Computed values

r2SCAN+rVV10 gives EuCs2Br2Cl2 in No. 139 a cell volume per atom of 39.5 Å3/atom.
HSE06 hybrid DFT gives K2NiPd2O6 in C2/m a calculated minimum direct band gap of 2.82 eV.
r2SCAN meta-GGA predicts that Sn2Ru2YLa in No. 8 has an elastic stiffness constant C44 of 36.8 GPa, an elastic stiffness constant C55 of 33.3 GPa, an elastic stiffness constant C66 of 51.1 GPa, an elastic stiffness constant C15 of -0.6 GPa, an elastic stiffness constant C25 of 9.7 GPa and an elastic stiffness constant C35 of -18.6 GPa.
r2SCAN+rVV10 predicts that W2MoS6 in P3m1 has an average QTAIM atomic volume of W of 12.7 Å^3, an average QTAIM atomic volume of Mo of 12.3 Å^3 and an average QTAIM atomic volume of S of 21.7 Å^3.
r2SCAN meta-GGA gives GaRh2Sc2 in No. 71 a calculated energy band gap of 0.00 eV.
r2SCAN meta-GGA gives Ag5NaF6 in No. 12 a m_h* at 3° from [10−1] of 0.89 m0, a m_h* at 9° from [101] of 7.3 m0 and a hole effective mass along the b axis of 9.3 m0.
r2SCAN meta-GGA gives Au4Nb5Si4 in No. 87 an elastic stiffness constant C16 of 9.8 GPa.
r2SCAN+rVV10 gives Ga2TlCl8 in No. 12 a NN Ga–Cl separation of 2.14 Å and a NN Tl–Cl separation of 2.81 Å.
r2SCAN meta-GGA gives Al4SrNa2Si4O16 in No. 45 a ΔE_f of -3.12 eV/atom.
r2SCAN meta-GGA gives Co14Cr3Pr2 in No. 166 a number of 5d electrons per praseodymium atom in filled states of 2.6, an E_F-referenced center of mass of the occupied Pr 5d partial DOS of -2.51 eV, a number of 3d electrons per chromium atom in filled states of 5.2, an E_F-referenced center of mass of the occupied Cr 3d partial DOS of -2.16 eV, a number of 3d electrons per cobalt atom in filled states of 7.7 and an E_F-referenced center of mass of the occupied Co 3d partial DOS of -2.65 eV.
r2SCAN meta-GGA predicts that Zn5Cu4Fe in No. 123 has an electronic density of states at the Fermi level N(E_F) of 0.30 per eV per atom.
r2SCAN meta-GGA predicts that Cu2La2Ge in No. 12 (remark: metallic, and in good metals electrons carry most of the heat) has a B/G ratio of 2.38, a longitudinal sound velocity of 3.66 km s⁻¹, a shear wave velocity of 1.90 km s⁻¹, an average acoustic velocity of 2.12 km s⁻¹, a Debye characteristic temperature of 220 K and a theoretical minimum κ_L of 0.50 W m-1 K-1.
r2SCAN+rVV10 predicts that Bi2Se4Cl7 in No. 2 has an in-plane electron effective mass of 2.4 m0, a density of states effective mass for electrons of 4.2 m0, an effective density of states in the conduction band at 300 K of 2.1e+20 cm⁻³, an energy separation to the next conduction band of 0.01 eV, a hole effective mass of 6.6 m0 and an effective hole mass in the layer plane of 5.5 m0.
r2SCAN meta-GGA predicts that RhNiSc2 in No. 123 has an absorptive part of the interband relative permittivity at 3 eV of 9.0 and an absorptive part of the interband relative permittivity at 5 eV of 12.
r2SCAN+U+rVV10 gives CoMg2Br6 in No. 162 an average cobalt spin moment with its induced spin polarisation included of 3 μ_B.
r2SCAN+U shifted to the HSE06 gap gives Ti19O30 in No. 1 a long-wavelength limit of the optical refractive index n_∞ of 2.63, a clamped-ion dielectric permittivity ε(∞) of 6.91, a n at 589 nm of 2.87, a long-wavelength birefringence of 0.150, an optical anisotropy Δn (589 nm) of 0.359 and a direct absorption onset at α = 1 μm⁻¹ of 1.39 eV.